wurtzite AlN (P6_3mc, no. 186), zinc-for-aluminum substitution (ZnAl), site fraction 1/24
functional: PBEsol
ΔE_sub: 4.64 eV

SnSi2CGe2 (P3m1), Sb substituting for Ge (next to 3 Si and 1 Sn), 1 in 8
functional: LAK
remark: doubtful: it includes the strain energy of another functional's geometry
ΔE_sub: 1.43 eV

Cu2SrS2 (I4/mmm, no. 139), phosphorus-for-sulfur substitution (PS), site fraction 1/10
functional: SevenNet-l3i5 (machine-learned potential)
ΔE_sub: 0.62 eV

AlCoMnSi (F-43m, no. 216), germanium-for-silicon substitution (GeSi), site fraction 1/8
functional: PBEsol
ΔE_sub: 0.96 eV

Zn3CdSe4 (P-43m), Cu substituting for Cd, 1 in 4
functional: PET-OMAD-S (machine-learned potential)
ΔE_sub: 1.07 eV

WCu2P2Cl2, niobium-for-tungsten substitution (NbW) in a sheet, site fraction 1/4
functional: r2SCAN
ΔE_sub: -1.31 eV

TaTiSi4 (F222, no. 22), germanium-for-silicon substitution (GeSi) (14-fold site), site fraction 1/24
functional: r2SCAN+rVV10
remark: doubtful: it includes the strain energy of another functional's geometry
ΔE_sub: 0.41 eV

CaN2 (I4/mmm, no. 139), oxygen-for-nitrogen substitution (ON), site fraction 1/16
functional: PBEsol
ΔE_sub: -1.43 eV

ZnMg2O3 (P-3m1, no. 164), antimony-for-zinc substitution (SbZn), site fraction 1/6
functional: PET-OMat-S (machine-learned potential)
ΔE_sub: 2.92 eV

SnTaSe4 (P-3m1, no. 164), arsenic-for-selenium substitution (AsSe) (next to 3 Sn), site fraction 1/16
functional: PBE+D3(BJ)
ΔE_sub: 1.27 eV

A-type La2O3, yttrium-for-lanthanum substitution (YLa), site fraction 1/12
functional: PET-OMat-S+D3(BJ) (machine-learned potential)
ΔE_sub: -0.10 eV

CuAu-ordered GaSb0.5As0.5, selenium-for-antimony substitution (SeSb), site fraction 1/8
functional: WC
remark: doubtful
ΔE_sub: -0.30 eV

MgZnO2 (C2/m), Cl substituting for O (next to 3 Mg and 3 Zn), 1 in 16
functional: SevenNet-0 (machine-learned potential)
ΔE_sub: 4.05 eV

Mn3Zn2O8 (P6_3mc, no. 186), aluminum-for-zinc substitution (AlZn) (6-fold site), site fraction 1/4
functional: PBEsol
ΔE_sub: -3.97 eV

Ga2CuSiN4 (P-6m2, no. 187), boron-for-silicon substitution (BSi), site fraction 1/4
functional: MACE-MPA-0 (machine-learned potential)
ΔE_sub: 3.30 eV

MoNbTi2N4 (P-3m1, no. 164), antimony-for-molybdenum substitution (SbMo), site fraction 1/4
functional: r2SCAN
ΔE_sub: 5.04 eV